formula & symmetry & case & theory & remark & result \\
\hline
In-Ga-Zn oxide (amorphous, 1:1:2 metal atomic ratio) & - & Zn atom (bonded to 4 O; 2.41 Å from the defect) at interstitial H (charge -1; as a hydroxyl; nearest metals Zn at 2.2 Å, In at 2.4 Å, Zn at 2.4 Å, Zn at 2.7 Å and Zn at 3.0 Å) & DFT (r2SCAN) & not checked against measurements; a learned potential made the glass; it may ionize in a larger cell; metals trap two of the electrons, and in HSE06 such forms are almost never as stable as charge +1; without the cell's charged background, about 0.2 eV higher per unit of positive charge; with the core hole its sign may differ & initial-state zinc 1s core-electron binding energy minus its mean value in the film without defects -0.28 eV; initial-state zinc 1s core-electron binding energy minus that of the same atom without the defect -0.01 eV \\
gas-phase dissociation GeCl2(OMe2) → GeCl2 + Me2O & - & - & CCSD(T)//ωB97X-D3(BJ) & not checked against measurements & BDE at 0 K 0.70 eV \\
gaseous Se(NH2)(NEt2)⁻ & - & doublet, anion of: amido(diethylamido)selenium & ωB97X-D3(BJ) & the ion is at best metastable & distance from the Se centre to the nearest ligand N atom 2.064 Å; maximum Se–N distance (central atom to ligand) 2.099 Å; N-Se-N bond angle 149 degrees \\
amorphous oxide of Ga and Zn in the atomic ratio 1:2 & - & O atom (bonded to 1 Ga and 3 Zn at 1.89 to 2.09 Å) (the 3rd highest in coupling of 3 such), quenched structure 5, no defects & r2SCAN with semicore states & such values missed their lab check; a learned potential made the glass & ¹⁷O NMR quadrupolar coupling parameter C_Q -1.03 MHz \\
the gas-phase protolysis W(CH3O)Cl4 + CH3OH → W(CH3O)2Cl3 + HCl & - & - & PBE0-D3(BJ)//ωB97X-D3(BJ) & the same calculation in ωB97M-V missed its lab check on transition metals' reaction enthalpies; strong spin-orbit coupling is left out & ΔHr(T = 298 K) -21.4 kJ mol⁻¹ \\
the gas-phase reaction GaCl3(py) → GaCl3 + pyridine & - & py: pyridine & a collision-limit estimate on CCSD(T)//PBE0-D3(BJ) & not checked against measurements & log₁₀ of the upper-bound high-pressure-limit rate coefficient in s⁻¹ at 200 °C 1.9 \\
amorphous oxide of Ga and Zn in the atomic ratio 1:1 & - & Ga atom (bonded to 3 O and 2 H; to 4 O without the defect; 1.70 Å from the defect) at an O vacancy holding two H (charge 0; as two H on metals; the missing O was bonded to 2 Ga and 1 Zn; nearest metals Ga at 1.7 Å, Ga at 2.0 Å, Zn at 2.4 Å, Zn at 3.0 Å and Zn at 3.3 Å) & DFT (r2SCAN) & such values missed their lab check; a learned potential made the glass & ⁷¹Ga quadrupolar coupling constant C_Q 15.0 MHz; EFG asymmetry parameter η 0.57 \\
TaLiO₃ & R3c & (01-12) facet, LiNbO₃ structure, slab thickness 18.7 Å, relaxed in a 1×1 cell, interlayer spacing 1.03 Å at the cut, Li and O terminations on opposite surfaces, Li-terminated side, O at a depth of 1.61 Å from the outermost atom & DFT (r2SCAN) & may depend on the slab's thickness & z − z_bulk (z along the outward surface normal) 0.09 Å; displacement parallel to the surface from the ideal bulk site 0.04 Å; Bader charge -1.32 e; minimum O-Ta distance 1.924 Å \\
reactant complex (RC) for the ligand-exchange reaction ScH₂Cl + BH₃ → ScH₃ + BH₂Cl in the gas phase & - & singlet spin state & ωB97M-V//ωB97X-D3(BJ) & not checked against measurements & H_rel (298 K, separated reactants as zero) -241.1 kJ mol⁻¹ \\
single Nb adatom at a triangular-microfacet step edge (B step) on the (111) face of Rh & - & - & r2SCAN+rVV10 & the adatom is metastable, as it's lower once it enters or rearranges the surface; the slab's magnetism may be an artefact & energy change on moving from the terrace to the foot of the step -0.864 eV \\
P at the Σ13 (431)[-111] symmetric tilt grain boundary in fcc Cu & - & substituting for Cu 1.2 Å from the boundary plane, one solute atom per 0.98 nm² & DFT (r2SCAN) & this method missed its lab check & segregation energy relative to a substitutional site in bulk Cu (negative = favorable segregation) -0.47 eV \\
bare amorphous HfO2 & - & etch step ClF3(g) → ClF (near the surface, with no covalent bond to it) + F (on 1 Hf) + F (on 1 O) (ClF3 breaking its Cl-F bond), 1.19 nm² cell & HSE06-D3(BJ)//r2SCAN+rVV10 & not checked against measurements; one patch of a glass that a learned potential made & energy of reaction ΔEr for the same dissociation to the most energetically favorable product found (referenced to separated reactants, bonding not necessarily as written) -2.91 eV \\
amorphous In-Ga-Zn oxide (In:Ga:Zn = 2:3:1) & - & O atom (neighbours Ga at 1.85 Å (which has 5 O), Ga at 1.87 Å (5 O), In at 2.21 Å (5 O)), defect-free, quenched sample 8, 1 eV broadening, energy scale calibrated to ZnO's measured peak & r2SCAN with a full core hole & such values missed their lab check; a learned potential made the glass & X-ray absorption onset E_onset at the O K edge (0.25 Mb criterion) 532.32 eV; absorption-weighted mean photon energy ⟨E⟩ at the O K edge from 528 to 548 eV 538.72 eV; energy of the 1st of 3 peaks in the oxygen K-edge X-ray absorption spectrum 534.3 eV; hν at the 2nd of 3 O K-edge absorption maxima 539.2 eV; O K-edge absorption peak energy (3rd of 3 peaks) 545.9 eV \\
In-Ga-Zn oxide (amorphous, 5:1:6 metal atomic ratio) & - & O atom (bonded to 2 In and 2 Zn; 3.25 Å from the defect) at interstitial H (charge -1; as H on metal; nearest metals Zn at 1.6 Å, Zn at 1.7 Å, In at 3.1 Å, In at 3.4 Å and Zn at 3.4 Å) & DFT (r2SCAN) & not checked against measurements; a learned potential made the glass; usually not the lowest form at this charge; includes a lasting rearrangement of the glass; without the cell's charged background, about 0.2 eV higher per unit of positive charge; with the core hole its sign may differ & initial-state oxygen 1s core-electron binding energy minus its mean value in the film without defects -0.25 eV; initial-state oxygen 1s core-electron binding energy minus that of the same atom without the defect 0.10 eV \\
ABC-type thermal ALD of Ni₂Al₃ (A = Ni(CH₂CHCH₂)₂, B = Al(N(CH₃)₂)3, C = H₂) on Ni₂Al₃(10-11) with Al termination & - & doses: 10 Pa for 2 s then 100 Pa for 10 s then 100 Pa for 10 s, with 5 s purges & a mean-field microkinetic model on RPBE//rev-vdW-DF2 (worse than guessing on published processes) & this model missed its lab check; growth from the precursor alone may be false; the precursor already loosens a ligand as it lands; the model has no sink for the precursor's carbon, so any that stays limits growth; no growth of Ni2Al3; that may be false, as this functional puts deposition too far uphill & net GPC (Al, 200 °C) 0.00 atoms/nm²; net GPC (Ni, 200 °C) 0.00 atoms/nm² \\
SnS₂ & P-3m1 & 1T polytype, pulled in tension in the [0001] direction, other stresses relaxed & r2SCAN+rVV10 & - & lateral strain ε_lat parallel to [2-1-10] at 10% axial extension -0.3 %; lateral strain ε_lat parallel to [2-1-10] at 11.2% axial extension -0.3 %; lateral strain ε_lat parallel to [2-1-10] at 12.5% axial extension -0.3 %; lateral strain ε_lat parallel to [2-1-10] at 15% axial extension -0.3 %; lateral strain ε_lat parallel to [2-1-10] at 17.5% axial extension -0.3 % \\